Simulation summary

With DD-RSH-CAM, we obtain for the Cu_i defect in ZrSiO4 (zirconium(IV) silicate) (I41/amd, No. 141) (remark: this charge state isn't settled) a closest copper–oxygen distance, charge state +3 of 1.88 Å, a closest copper–oxygen distance, charge state +2 of 1.85 Å, a closest copper–oxygen distance, charge state +1 of 1.95 Å, a closest copper–oxygen distance, charge state 0 of 1.95 Å, a closest copper–oxygen distance, charge state -2 of 2.06 Å and a closest copper–oxygen distance, charge state -3 of 2.09 Å. Calculations on Sc-doped brookite TiO2 (2 Sc on Ti sites and 1 oxygen vacancy per 8 f.u.) (lowest-energy configuration found, relaxed to zero stress, space group P-1) with r²SCAN+rVV10 (remark: not checked against measurements; the brookite cell's phonons weren't tested) yield a shortest cell length of 5.377 Å, an intermediate lattice parameter of 5.662 Å, a longest lattice parameter of 9.541 Å, a V/f.u. of 36.13 Å³ and a Δr_max from ideal atomic positions of 1.21 Å. With LAK on r²SCAN geometries, we obtain for an In atom (bonded to 5 O and 1 H; to 5 O without the defect; 1.99 Å from the defect) at an O vacancy holding one H (charge -1; as H on metal; the missing O was bonded to 3 In and 1 Zn; nearest metals In at 1.8 Å, In at 2.0 Å, Zn at 2.1 Å, In at 3.2 Å and In at 3.4 Å) in amorphous In-Zn oxide (In:Zn = 2:1) (remark: such values missed their lab check, which had only other elements; a learned potential made the glass; it may ionize in a larger cell; metals trap two of the electrons, and in HSE06 such forms are almost never as stable as charge +1; includes a lasting rearrangement of the glass) a nuclear quadrupole interaction constant C_Q(¹¹⁵In) of -155 MHz. With r²SCAN-D4//ωB97X-D3(BJ), we obtain for dissociative ionization of gaseous Ru(PF3)3 by electron impact to give Ru(PF3)2 + PF3⁺ + 2 e⁻ (remark: not checked against measurements; a ground state's spin is unsure) a thermodynamic threshold energy at 0 K of 12.83 eV. With ωB97X-D3(BJ), we obtain for the gas-phase protolysis MoH2Cp2 + HCOOH → MoH2(HCOO)Cp + CpH (remark: a ground state's spin is unsure) a Δ_rS(298 K, 1 bar) of 49.4 J/(mol K) and a zero-point energy difference (products minus reactants) of -12.9 kJ/mol. Calculations on solid Rh(C7H9O2)3 (C7H9O2 has SMILES CC(=O)C1=C([O-])CCC1) (molecular crystal, SG P21/c, 4 f.u./primitive cell, hypothetical packing modeled on the Al analog) with rev-vdW-DF2 yield a density of 1.671 g/cc and a unit cell dimension along the unique axis of 15.504 Å. Calculations on the reaction Ti-O + H2 → Ti-H + H-O of one molecule with one Ti-O bond in amorphous TiO2 (at one 1.82 Å bond picked for a low product, with the attacked Ti bonded to 5 O, and the leaving O to 2 Ti at an angle of 146° to the bond) with r²SCAN+rVV10 (remark: a learned potential made the glass; other bonds change too; reducing the cations instead may be far more favourable; the attacked bond doesn't fully break) yield a ZPE correction to the barrier measured from the separated reactants (free gas and empty glass) of 0.14 eV and a ZPE correction to the reaction energy (from the gas-phase molecule and pristine glass) of 0.24 eV. Calculations on Ru on Si's site in WSi2 (I4/mmm) (rich limits set by the pure elements or spontaneous vacancies, ignoring other compounds) with optB86b-vdW on r²SCAN geometries (remark: not checked against measurements; may not be converged with the cell's size) yield a solution energy of Ru under W-rich conditions, relative to bulk Ru of 2.48 eV and a solution energy of Ru under Si-rich conditions, relative to bulk Ru of 2.94 eV. Calculations on a free pair of neutral sulfur and thallium atoms (lowest state found, referenced to the free atoms) with scalar-relativistic Hartree-Fock (remark: not checked against measurements; lacks spin-orbit coupling, which matters here) yield an interaction energy at a separation of 1.6 Å of 11.16 eV, an interaction energy at a separation of 1.8 Å of 3.450 eV, an interaction energy at a separation of 2 Å of 0.207 eV and an interaction energy at a separation of 2.2 Å of -0.988 eV. With r²SCAN, we obtain for an O atom (bonded to 1 Ga and 2 Zn; 3.20 Å from the defect) at an O vacancy (charge +2; the missing O was bonded to 2 Ga and 1 Zn; nearest metals Zn at 1.9 Å, Ga at 2.2 Å, Zn at 2.5 Å, Zn at 2.6 Å and Ga at 2.9 Å) in amorphous In-Ga-Zn oxide (In:Ga:Zn = 1:1:2) (remark: such values missed their lab check; a learned potential made the glass; includes a lasting rearrangement of the glass) a ¹⁷O QCC (C_Q) of 5.32 MHz and a η_Q of 0.67. With r²SCAN-D4//ωB97X-D3(BJ), we obtain for the gas-phase dissociative ionization e⁻ + SiMe2(NHSiMe3) → SiMe(NHSiMe3) + CH3⁺ + 2 e⁻ (remark: not checked against measurements) a thermodynamic threshold energy at 0 K of 12.38 eV. Calculations on the dissociation of adsorbed cyclo[CH(O)CHCHCHCHCH] into adsorbed C6H6 and O on the Rh(211) surface with harmonic transition-state theory on RPBE//rev-vdW-DF2 yield a log10 k_fwd (s⁻¹) at 200 °C of 6.0, a log10 k_fwd (s⁻¹) at 300 °C of 7.3, a log10 k_fwd (s⁻¹) at 400 °C of 8.2 and a log10 of the reverse rate constant in s⁻¹ at 300 °C, per site at unit coverages of -4.4. With r²SCAN+rVV10, we obtain for Mg/Si co-doped zinc-blende GaN (8.33% Mg and 8.33% Si, as fractions of cation sites) (no applied stress, one SQS realization with cell contents Ga40Mg4Si4N48) an effective number of nearest neighbors of N of 3.8 and a mean bond length at N sites of 1.925 Å. Calculations on an extra zinc atom in amorphous SiOₓ where x = 1.75 (q = 0 e, averaged over the simulation cells) with r²SCAN (remark: the glass is a bond-switching model) yield a total magnetisation at the diffusion saddle point of 0 μB, a nearest-neighbour distance of Zn at the migration saddle point of 2.58 Å and an E_strain(TS) of the amorphous host, migration of 0.35 eV. Calculations on Nb on Si's site in 4H-SiC (P63mc) (on the 2a site with 4 C neighbours at a mean 1.88 Å) with r²SCAN with HSE06 band edges (remark: such peaks were too low in GaN) yield a peak photon energy emitted if hole capture by the 0 charge state is radiative of 1.90 eV. Calculations on rock salt AlN with Mg on 4.17% of the cation sites and Si on 4.17% of the cation sites (stress-free, one quasi-random Al44Mg2Si2N48 cell) with r²SCAN+rVV10 (remark: this method missed its lab check) yield an energy difference from the wurtzite phase, E − E_wurtzite of 316.2 meV per formula unit.